Calculated properties

compound & method & remark & result \\
\hline
non-crystalline Bi₀.₂₁Si₀.₁Te₀.₆₉O₁.₉ & r2SCAN+rVV10 & a learned potential made the glass & average Born effective charge of Bi 4.39 e; average Born effective charge of O -2.21 e; average Born effective charge of Si 3.75 e; average Born effective charge of Te 4.15 e \\
non-crystalline Bi₀.₁₆Nb₀.₁₅Te₀.₆₉O₂ & r2SCAN+rVV10 & a learned potential made the glass & average Born effective charge of Bi 4.60 e; average Born effective charge of Nb 6.21 e; average Born effective charge of O -2.34 e; average Born effective charge of Te 4.34 e \\